Simulation summary

TaWO4 in Cm by HSE06+D3(BJ) → D(E) averaged from about 0.2 eV below to about 0.2 eV above EF 0.138 states/eV per atom
Hf4InC2Sb, thin film exposing the (11-20) face, ca. 8 Å thick, in the ordered crystal's own setting by r2SCAN meta-GGA → D(E) averaged from about 0.2 eV below to about 0.2 eV above EF 0.482 states/eV per atom
(010)-oriented Ca6IrAg5 surface in Cmmm, 7.6 Å slab by HSE06 hybrid DFT (remark: doubtful) → D(E) averaged from about 0.2 eV below to about 0.2 eV above EF 0.402 states/eV per atom
HfNbIn in I4mm, (110) surface, 22.6 Å film by r2SCAN meta-GGA → D(E) averaged from about 0.2 eV below to about 0.2 eV above EF 1.178 states/eV per atom
(100)-oriented Ti3GaN surface in P4/mbm, 8.5 Å slab by r2SCAN meta-GGA → D(E) averaged from about 0.2 eV below to about 0.2 eV above EF 0.984 states/eV per atom
IrCuZnGa, thin film exposing the (100) face, t ≈ 10 Å, outermost Cu atoms replaced with Au by HSEsol (remark: doubtful) → D(E) averaged from about 0.2 eV below to about 0.2 eV above EF 0.298 states/eV per atom
CaY4Pt5, thin film exposing the (101) face, film thickness ~10 Å, {510}-oriented with respect to the parent cubic axes, Au in place of the outermost Pt by GGA-PBEsol → D(E) averaged from about 0.2 eV below to about 0.2 eV above EF 0.580 states/eV per atom
(10-10)-oriented TaPd3 surface in P6_3/mmc, 14.2 Å slab by HSE06 hybrid DFT → D(E) averaged from about 0.2 eV below to about 0.2 eV above EF 0.424 states/eV per atom
(010)-oriented Sc3Cu surface in Immm, 9.5 Å slab by rVV10 → D(E) averaged from about 0.2 eV below to about 0.2 eV above EF 1.913 states/eV per atom
CoIn6Bi2 in P-62m by vdW-DF3-opt1 → D(E) averaged from about 0.2 eV below to about 0.2 eV above EF 0.588 states/eV per atom
(10-10)-oriented SrAu2Cu surface in R-3m, 10.2 Å slab by WC → D(E) averaged from about 0.2 eV below to about 0.2 eV above EF 0.335 states/eV per atom
(100)-oriented CaPd2SiP surface in I4mm, 4.1 Å slab by HSE06 hybrid DFT → D(E) averaged from about 0.2 eV below to about 0.2 eV above EF 0.382 states/eV per atom